Calculations on Sr on the In site in cubic indium phosphide [F-43m] (charge -1) with HSE yield an on-site IFC of Sr (isotropic) of 7.2 eV/Å².

Calculations on Sr on the Si site in beta-silicon nitride (charge -2, Sr relaxed off the site, like an interstitial beside a vacancy) with r²SCAN yield a Sr self-force constant along the softest principal axis of 6.4 eV/Å², an intermediate principal on-site spring constant k_mid of strontium of 11.1 eV/Å² and an on-site spring constant k_max of strontium in the direction of greatest stiffness of 22.0 eV/Å².